Au2N2C2SO (Pm) was studied in rev-vdW-DF2, where its Voigt–Reuss–Hill shear modulus equals 4.74 GPa, its Young's modulus (Voigt–Reuss–Hill average) equals 12.77 GPa and its νH equals 0.346. CuRu4Ni3 (P2/m) was studied in PBEsol, where its Voigt–Reuss–Hill shear modulus equals 126.2 GPa, its Young's modulus (Voigt–Reuss–Hill average) equals 327.2 GPa, its νH equals 0.296, its longitudinal wave speed cL in a polycrystal equals 6.303 km s⁻¹, its transverse acoustic velocity vT in polycrystalline form equals 3.392 km s⁻¹ and its Debye temperature ΘD from the average sound velocity equals 490.0 K. Within r2SCAN, CdBr3 (C2, No. 5) (remark: doubtful: it relaxed to a cell whose proportions differ from the given one's by over 8%) is found to have a Voigt–Reuss–Hill shear modulus of 2.99 GPa, a Young's modulus (Voigt–Reuss–Hill average) of 7.68 GPa, a νH of 0.285, a longitudinal wave speed cL in a polycrystal of 1.546 km s⁻¹ and a transverse acoustic velocity vT in polycrystalline form of 0.848 km s⁻¹. SrCd2As2 (P-3m1, No. 164) was studied in MACE-MPA-0 (machine-learned potential), where its Voigt–Reuss–Hill shear modulus equals 25.43 GPa, its Young's modulus (Voigt–Reuss–Hill average) equals 64.92 GPa, its elastic tensor component C11 equals 93.40 GPa, its elastic tensor component C12 equals 36.39 GPa, its elastic tensor component C13 equals 27.97 GPa and its elastic tensor component C33 equals 70.16 GPa. Within SevenNet-l3i5 (machine-learned potential), ordered Ba0.25Sr0.75AuSi (C2/m, No. 12) is found to have a Voigt–Reuss–Hill shear modulus of 19.61 GPa, a Young's modulus (Voigt–Reuss–Hill average) of 53.02 GPa, a νH of 0.352, a longitudinal wave speed cL in a polycrystal of 3.512 km s⁻¹, a transverse acoustic velocity vT in polycrystalline form of 1.680 km s⁻¹ and a Debye temperature ΘD from the average sound velocity of 190.1 K. Within SevenNet-l3i5 (machine-learned potential), Fe3Pt2Pd5 (P4/mmm, No. 123) is found to have a Voigt–Reuss–Hill shear modulus of 63.38 GPa, a Young's modulus (Voigt–Reuss–Hill average) of 171.4 GPa, an elastic tensor component C11 of 358.6 GPa, an elastic tensor component C12 of 69.93 GPa, an elastic tensor component C13 of 152.8 GPa and an elastic tensor component C33 of 267.9 GPa. Within PET-OMat-S (machine-learned potential), Zn2SeTe (R3m) is found to have a Voigt–Reuss–Hill shear modulus of 23.42 GPa, a Young's modulus (Voigt–Reuss–Hill average) of 60.41 GPa, an elastic tensor component C11 of 84.07 GPa, an elastic tensor component C12 of 31.81 GPa, an elastic tensor component C13 of 26.69 GPa and an elastic tensor component C33 of 91.75 GPa. Fe10CoPd (P-1) was studied in PET-OMat-S (machine-learned potential), where its Voigt–Reuss–Hill shear modulus equals 72.91 GPa, its Young's modulus (Voigt–Reuss–Hill average) equals 190.1 GPa, its νH equals 0.303, its longitudinal wave speed cL in a polycrystal equals 5.563 km s⁻¹, its transverse acoustic velocity vT in polycrystalline form equals 2.955 km s⁻¹ and its Debye temperature ΘD from the average sound velocity equals 429.5 K. Within MACE-MPA-0 (machine-learned potential), LaEuNi2O6 (P4/mmm, No. 123) is found to have a Voigt–Reuss–Hill shear modulus of 89.65 GPa, a Young's modulus (Voigt–Reuss–Hill average) of 226.2 GPa, an elastic tensor component C11 of 276.1 GPa, an elastic tensor component C12 of 99.41 GPa, an elastic tensor component C13 of 101.5 GPa and an elastic tensor component C33 of 268.2 GPa. Sc4AsSe4 (C2/m, No. 12) (fixed Sc4AsTe4 cell) was studied in PET-OMAD-S (machine-learned potential), where its Voigt–Reuss–Hill shear modulus equals 26.90 GPa, its Young's modulus (Voigt–Reuss–Hill average) equals 61.28 GPa, its νH equals 0.139, its longitudinal wave speed cL in a polycrystal equals 3.931 km s⁻¹, its transverse acoustic velocity vT in polycrystalline form equals 2.545 km s⁻¹ and its Debye temperature ΘD from the average sound velocity equals 283.0 K. Within MACE-MPA-0 (machine-learned potential), ordered AlP0.4As0.4Sb0.2 (C2, No. 5) is found to have a Voigt–Reuss–Hill shear modulus of 37.62 GPa, a Young's modulus (Voigt–Reuss–Hill average) of 97.74 GPa, a νH of 0.299, a calculated Vickers hardness (empirical relation) of 5.680 GPa, a longitudinal wave speed cL in a polycrystal of 6.261 km s⁻¹ and a transverse acoustic velocity vT in polycrystalline form of 3.352 km s⁻¹. Within MACE-MPA-0 (machine-learned potential), Ni2PtMn (Pmmm, No. 47) is found to have a Voigt–Reuss–Hill shear modulus of 81.12 GPa, a Young's modulus (Voigt–Reuss–Hill average) of 211.7 GPa, a highest Γ-point phonon frequency of the simulation cell of 230.4 1/cm, a νH of 0.305, a longitudinal wave speed cL in a polycrystal of 4.947 km s⁻¹ and a transverse acoustic velocity vT in polycrystalline form of 2.621 km s⁻¹. Within SevenNet-0 (machine-learned potential), B3AlNP3 (Amm2, No. 38) is found to have a Voigt–Reuss–Hill shear modulus of 49.94 GPa, a Young's modulus (Voigt–Reuss–Hill average) of 134.1 GPa, a νH of 0.342, a calculated Vickers hardness (empirical relation) of 7.542 GPa, a longitudinal wave speed cL in a polycrystal of 8.308 km s⁻¹ and a transverse acoustic velocity vT in polycrystalline form of 4.067 km s⁻¹. YbCo2O4 (P2/m, No. 10) was studied in PET-OMat-S (machine-learned potential), where its Voigt–Reuss–Hill shear modulus equals 51.80 GPa, its Young's modulus (Voigt–Reuss–Hill average) equals 138.0 GPa, its highest Γ-point phonon frequency of the simulation cell equals 613.1 1/cm, its νH equals 0.332, its longitudinal wave speed cL in a polycrystal equals 5.464 km s⁻¹ and its transverse acoustic velocity vT in polycrystalline form equals 2.739 km s⁻¹. Within MACE-MPA-0 (machine-learned potential), Cr5Ru3 (Cmmm) is found to have a Voigt–Reuss–Hill shear modulus of 52.86 GPa, a Young's modulus (Voigt–Reuss–Hill average) of 144.6 GPa, a νH of 0.368, a longitudinal wave speed cL in a polycrystal of 5.255 km s⁻¹, a transverse acoustic velocity vT in polycrystalline form of 2.403 km s⁻¹ and a Debye temperature ΘD from the average sound velocity of 345.0 K. Sc4Al3Ge (Pmm2, No. 25) was studied in MACE-MPA-0 (machine-learned potential), where its Voigt–Reuss–Hill shear modulus equals 30.99 GPa, its Young's modulus (Voigt–Reuss–Hill average) equals 81.03 GPa, its νH equals 0.307, its longitudinal wave speed cL in a polycrystal equals 5.734 km s⁻¹, its transverse acoustic velocity vT in polycrystalline form equals 3.025 km s⁻¹ and its Debye temperature ΘD from the average sound velocity equals 368.3 K. Within r2SCAN, In4B3P6Sb (R3m, No. 160) is found to have a Voigt–Reuss–Hill shear modulus of 40.85 GPa, a Young's modulus (Voigt–Reuss–Hill average) of 104.9 GPa, an elastic tensor component C11 of 121.8 GPa, an elastic tensor component C12 of 54.91 GPa, an elastic tensor component C13 of 45.55 GPa and an elastic tensor component C33 of 207.7 GPa. CaPb2Te3 (P-3m1, No. 164) was studied in PET-OMAD-S (machine-learned potential), where its Voigt–Reuss–Hill shear modulus equals 21.39 GPa, its Young's modulus (Voigt–Reuss–Hill average) equals 53.43 GPa, its elastic tensor component C11 equals 62.72 GPa, its elastic tensor component C12 equals 16.32 GPa, its elastic tensor component C13 equals 27.68 GPa and its elastic tensor component C33 equals 50.68 GPa. Within PBEsol, benitoite-type BaSi4O9 is found to have a Voigt–Reuss–Hill shear modulus of 75.93 GPa, a Young's modulus (Voigt–Reuss–Hill average) of 192.9 GPa, an elastic tensor component C11 of 230.1 GPa, an elastic tensor component C12 of 74.74 GPa and an elastic tensor component C13 of 92.56 GPa. Within MACE-MPA-0 (machine-learned potential), Rb2MnI4 (I4/mmm, No. 139) (remark: not the ground state) is found to have a Voigt–Reuss–Hill shear modulus of 8.01 GPa, a Young's modulus (Voigt–Reuss–Hill average) of 20.37 GPa, an elastic tensor component C11 of 29.03 GPa, an elastic tensor component C12 of 8.03 GPa, an elastic tensor component C13 of 8.65 GPa and an elastic tensor component C33 of 25.13 GPa. CaBi2O6 (P-31m, No. 162) was studied in WC, where its Voigt–Reuss–Hill shear modulus equals 38.84 GPa, its Young's modulus (Voigt–Reuss–Hill average) equals 100.4 GPa, its elastic tensor component C11 equals 176.2 GPa, its elastic tensor component C12 equals 92.32 GPa and its elastic tensor component C13 equals 49.50 GPa. ordered EuS0.5Te0.5 (Pmc21, No. 26) was studied in SevenNet-l3i5 (machine-learned potential), where its Voigt–Reuss–Hill shear modulus equals 14.99 GPa, its Young's modulus (Voigt–Reuss–Hill average) equals 38.74 GPa, its νH equals 0.292, its longitudinal wave speed cL in a polycrystal equals 2.963 km s⁻¹, its transverse acoustic velocity vT in polycrystalline form equals 1.605 km s⁻¹ and its Debye temperature ΘD from the average sound velocity equals 166.1 K. Lu6O3N2 (C2/m, No. 12) was studied in SevenNet-l3i5 (machine-learned potential), where its Voigt–Reuss–Hill shear modulus equals 70.35 GPa, its Young's modulus (Voigt–Reuss–Hill average) equals 178.8 GPa, its νH equals 0.271, its longitudinal wave speed cL in a polycrystal equals 4.322 km s⁻¹, its transverse acoustic velocity vT in polycrystalline form equals 2.422 km s⁻¹ and its Debye temperature ΘD from the average sound velocity equals 331.6 K. AlCoNi2C (P4/mmm, No. 123) was studied in PET-OMat-S (machine-learned potential), where its Voigt–Reuss–Hill shear modulus equals 71.75 GPa, its Young's modulus (Voigt–Reuss–Hill average) equals 193.3 GPa, its elastic tensor component C11 equals 375.1 GPa, its elastic tensor component C12 equals 124.5 GPa, its elastic tensor component C13 equals 121.8 GPa and its elastic tensor component C33 equals 412.5 GPa.